Computed values

ZrTiN$_{2}$Cl$_{2}$ (Pmm2) by PBE+D3(BJ) (remark: doubtful) → electron band mass 0.48 m_0
HfO2 (P42/nmc), (100) surface, 5.3 Å film by LAK (remark: doubtful: it includes the strain energy of another functional's geometry) → surface energy σ 2.03 J/m²
InGaO$_{3}$(0001) surface (R$\bar{3}$), 4.7 Å thick film by HSE06@PBE → calculated bandgap energy 2.90 eV; vs expt.: bulk InGaO3 (β-Ga2O3 type, C2/m): band gap = 3.3 eV (approximate)
MoReSe$_{4}$ (C2/m), 2D form, 1-layer-thick film by PBE+D3(BJ) → electron work function 4.33 eV
Ti2GeSi3 (C2), (100) surface, 8.5 Å film by DFT (PBE) → DOS within ~0.2 eV of E$_{F}$ 0.499 states/eV per atom
ZrS$_{2}$(1 0 0) surface (Pca2$_{1}$), 12.8 Å thick film by DFT (PBEsol) → E$_{vac}$ − E$_{CBM}$ 3.07 eV
Li$_{5}$Al$_{4}$(10$\bar{1}$0) surface (P$\bar{3}$m1), 3.8 Å thick film by DFT (PBE) (remark: doubtful: it includes the strain energy of another functional's geometry) → surface energy σ 0.89 J/m²
AlAg$_{3}$ (Pm$\bar{3}$m) by DFT (PBE) → calculated bandgap energy 0.00 eV
AlIn$_{5}$P$_{3}$As$_{3}$ (Cm) by r2SCAN meta-GGA → E$_{f}$ -0.41 eV atom⁻¹
CsAgF$_{3}$ (I4/mcm), potassium substitutional on cesium, site fraction 1/6 by r2SCAN meta-GGA → DOS within ~0.4 eV of E$_{F}$ 0.252 states/eV per atom
Mg$_{12}$As$_{6}$BiP (R$\bar{3}$m) by PET-OMAD-S (machine-learned potential) → bulk modulus B$_{0}$ 48 GPa
ordered Sc$_{0.6}$Al$_{0.4}$N (Immm) by MACE-MPA-0 (machine-learned potential) (remark: without LO-TO splitting) → maximum zone-center phonon frequency (no LO-TO splitting) 689 cm⁻¹
PdNiGe$_{2}$(1 0 0) surface (Pmn2$_{1}$), 3.5 Å thick film by MACE-MPA-0 (machine-learned potential) → surface energy σ 0.95 J/m²
Al$_{2}$GaBAs$_{4}$ (P$\bar{4}$2m) by PET-MAD-S 1.6 (machine-learned potential) → arithmetic mean of the Voigt and Reuss shear moduli 53.35 GPa, Young's modulus (Voigt–Reuss–Hill average) 130.4 GPa, highest Γ-point phonon frequency of the simulation cell 510.1 cm⁻¹, E$_{mix}$ (ref. Al$_{3}$GaAs$_{4}$ and GaB$_{3}$As$_{4}$, both P$\bar{4}$3m) 76.66 meV atom⁻¹, ν$_{VRH}$ 0.222, Vickers hardness H$_{V}$ from an empirical formula 8.056 GPa
alpha-Si3N4 (P31c), S substituting for N (site 3 of 4), 1 in 16 by PBE+D3(BJ) → cell spin magnetic moment 1 Bohr magnetons, largest single-site spin moment (m$_{max}$) 0.175 Bohr magnetons
Nowotny–Juza LiMgAs, neutral lithium on the magnesium site, 48 atoms per supercell, pure elements as reference by DFT (PBE) → ΔE$_{f}$ 0.73 eV